Computed values

MnCoPt$_6$ in No. 123, +4.5% shear strain between [001] and [100] by PET-OMat-S (machine-learned potential) => strain-induced change in total energy 9.451 meV/atom, shearing stress (τ) 4.584 GPa
half-Heusler TiCoSb in No. 216, -2.4% uniaxial strain along [110] by PET-MAD-S 1.6+D3(BJ) (machine-learned potential) => strain-induced change in total energy 6.165 meV/atom, uniaxial stress (tension positive) -5.042 GPa
InAl$_2$N$_3$ in No. 9, +1.5% biaxial strain in the (010) plane, other dimensions held by PET-MAD-S 1.6 (machine-learned potential) => strain-induced change in total energy 6.938 meV/atom, mean in-plane stress (negative in compression) 6.071 GPa
ordered Ge$_{0.5}$Si$_{0.5}$O$_2$ in No. 4, +1.5% biaxial strain in the (001) plane, other dimensions held by GGA-PBE => strain-induced change in total energy 0.607 meV/atom, mean in-plane stress (negative in compression) 0.752 GPa
ordered Ba$_{0.5}$Sr$_{0.5}$TiO$_3$ in No. 38, +1% biaxial strain in the (010) plane by rigid-ion Morse (force field) (remark: doubtful) => strain-induced change in total energy 2.668 meV/atom, mean in-plane stress (negative in compression) 3.371 GPa
Ba$_2$TiSnO$_6$ in No. 123, +0.8% biaxial strain in the (001) plane by rigid-ion Morse (force field) => strain-induced change in total energy 1.365 meV/atom, mean in-plane stress (negative in compression) 2.010 GPa
ordered PbS$_{0.25}$Se$_{0.75}$ in No. 139, +2.25% uniaxial strain along [001] by PET-OMAD-S (machine-learned potential) => strain-induced change in total energy 4.862 meV/atom, uniaxial stress (tension positive) 2.387 GPa
ordered Ta$_{0.5}$Nb$_{0.5}$MoAl$_6$ in No. 47, -3% biaxial strain in the (001) plane by PET-OMat-S (machine-learned potential) => strain-induced change in total energy 26.15 meV/atom, mean in-plane stress (negative in compression) -9.379 GPa
CoNi2Si6 in Immm, -1.6% biaxial strain in the (001) plane by GFN1-xTB (tight binding) => strain-induced change in total energy 3.299 meV/atom, mean in-plane stress (negative in compression) -2.521 GPa
ordered Ge$_{0.75}$Si$_{0.25}$ in No. 31, -0.75% uniaxial strain along [001] by LDA => strain-induced change in total energy 0.558 meV/atom, uniaxial stress (tension positive) -1.139 GPa
Mg$_6$ZnO$_7$ in No. 166, +1.2% biaxial strain in the (0001) plane by PET-MAD-S 1.6+D3(BJ) (machine-learned potential) => strain-induced change in total energy 3.322 meV/atom, mean in-plane stress (negative in compression) 4.673 GPa
ordered Ta$_{0.5}$Nb$_{0.5}$WMo in No. 38, +0.8% biaxial strain in the (100) plane by MACE-MPA-0 (machine-learned potential) => strain-induced change in total energy 3.662 meV/atom, mean in-plane stress (negative in compression) 4.351 GPa
NdAlSi in No. 109, +3% biaxial strain in the (001) plane, other dimensions held by PET-OMat-S (machine-learned potential) => strain-induced change in total energy 20.22 meV/atom, mean in-plane stress (negative in compression) 4.588 GPa
Ir$_2$Pd in No. 139, +0.8% biaxial strain in the (001) plane by PET-OMat-S (machine-learned potential) => strain-induced change in total energy 2.316 meV/atom, mean in-plane stress (negative in compression) 3.114 GPa
Sr2MgMoO6 in I4/m, +2.4% uniaxial strain along [100], other dimensions held by r2SCAN+D3(BJ) => strain-induced change in total energy 5.441 meV/atom, uniaxial stress (tension positive) 5.810 GPa
ordered Sn$_{0.25}$Si$_{0.75}$ in No. 42, +3.6% shear strain between [100] and [001] by PET-MAD-S 1.6 (machine-learned potential) => strain-induced change in total energy 3.625 meV/atom, shearing stress (τ) 1.273 GPa
NaLiTaNbO6 in R3, +1.5% biaxial strain in the (11-20) plane by GGA-PBE => strain-induced change in total energy 2.748 meV/atom, mean in-plane stress (negative in compression) 2.693 GPa
ScInGa$_2$O$_6$ in No. 164, +3% shear strain between [0001] and [1-100] by SevenNet-0 (machine-learned potential) => strain-induced change in total energy 2.849 meV/atom, shearing stress (τ) 2.612 GPa
FeB-type HfSi, +2.4% biaxial strain in the (100) plane, other dimensions held by PET-OMat-S (machine-learned potential) => strain-induced change in total energy 20.71 meV/atom, mean in-plane stress (negative in compression) 7.631 GPa
HfSiC2 in P63mc, -1.6% biaxial strain in the (0001) plane by GGA-PBEsol (remark: doubtful) => strain-induced change in total energy 5.934 meV/atom
ordered CuGa$_{0.5}$Al$_{0.5}$Se$_2$ in No. 82, +3% uniaxial strain along [100] by PET-OMAD-S (machine-learned potential) => strain-induced change in total energy 2.783 meV/atom, uniaxial stress (tension positive) 1.459 GPa
MgGeTi2O6 in #146, under biaxial strain of +3% in the (11-20) plane by GGA-PBEsol => strain-induced change in total energy 10.40 meV/atom, mean in-plane stress (negative in compression) 5.192 GPa
ordered In$_{0.5}$Ga$_{0.5}$S$_{0.5}$Se$_{0.5}$ in No. 160, -0.8% biaxial strain in the (0001) plane by PBE+D3(BJ) => strain-induced change in total energy 1.114 meV/atom, mean in-plane stress (negative in compression) -0.823 GPa
ordered ZnS$_{0.625}$Se$_{0.375}$ in No. 156, +2% biaxial strain in the (0001) plane by PET-OMat-S+D3(BJ) (machine-learned potential) => strain-induced change in total energy 7.201 meV/atom, mean in-plane stress (negative in compression) 2.690 GPa
CsRbZrF$_6$ in No. 164, -1.5% uniaxial strain along [1-100] by GGA-PBEsol => strain-induced change in total energy 0.552 meV/atom, uniaxial stress (tension positive) -0.463 GPa
PbSi$_3$Ge$_4$ in No. 156, -1.5% biaxial strain in the (0001) plane by MACE-MPA-0 (machine-learned potential) => strain-induced change in total energy 3.775 meV/atom, mean in-plane stress (negative in compression) -1.692 GPa
AuTeI in No. 14, +3% biaxial strain in the (010) plane, other dimensions held by LDA (remark: doubtful: it includes the strain energy of another functional's geometry) => strain-induced change in total energy 17.29 meV/atom
Ti$_3$IrSi$_4$ in No. 6, -2% uniaxial strain along [001] by PET-OMat-S (machine-learned potential) => strain-induced change in total energy 1.994 meV/atom, uniaxial stress (tension positive) -2.291 GPa
Ti2Sn3S10 in C2/m, +2.25% uniaxial strain along [010] by PBE+D3(BJ) => strain-induced change in total energy 3.877 meV/atom, uniaxial stress (tension positive) 2.653 GPa
ordered Ba$_{0.5}$Sr$_{0.5}$Hf$_{0.5}$Ti$_{0.5}$O$_3$ in No. 47, -2% uniaxial strain along [001] by MACE-MPA-0+D3(BJ) (machine-learned potential) => strain-induced change in total energy 4.562 meV/atom, uniaxial stress (tension positive) -5.545 GPa
TiHfCN in No. 123, -2% biaxial strain in the (001) plane by PET-MAD-S 1.6 (machine-learned potential) => strain-induced change in total energy 18.16 meV/atom, mean in-plane stress (negative in compression) -13.99 GPa
luzonite-type In$_{0.25}$Ga$_{0.75}$As, +2.4% biaxial strain in the (001) plane, other dimensions held by GGA-PBEsol (remark: doubtful) => strain-induced change in total energy 11.40 meV/atom